{"compound": "N on O's site with added F near the interface of amorphous SiO2 on amorphous InGaZnO4 (model 2)", "system": "1.5 Å into the amorphous InGaZnO4 from interface 1", "method": "DFT-r2SCAN", "remark": "one site in one model; the glass itself may hold the carrier; includes a wider rearrangement of the stack; the same calculation in HSE06 missed its lab check", "defect level (+2/0) above EV of a-InGaZnO4 [eV]": 0.82}
{"compound": "interstitial O near the interface of amorphous Al2O3 on amorphous InGaZnO4", "system": "2.3 Å into the amorphous InGaZnO4 from interface 1, bonded to 2 O at charge +2, bonded to 2 Ga + 1 Zn at charge -2", "method": "HISS", "remark": "one site in one model; includes a wider rearrangement of the stack; the defect moves or rebonds away from this site; the same calculation in HSE06 missed its lab check", "defect level (+2/0) above EV of a-InGaZnO4 [eV]": 1.35}